Computed values

formula, case, theory, remark, quadrupole coupling C_Q of ¹⁷O [MHz]
InGaZnO4 in the amorphous state, "O atom (bonded to 1 In and 2 Ga; 3.75 Å from the defect) at an O vacancy holding one H (charge -1; as H on metal; the missing O was bonded to 3 In and 1 Ga; nearest metals In at 1.6 Å, In at 1.8 Å, In at 2.2 Å, Zn at 3.5 Å and Ga at 3.6 Å)", LAK on r2SCAN geometries, "such values missed their lab check; a learned potential made the glass; metals trap two of the electrons, and in HSE06 such forms are almost never as stable as charge +1", 5.18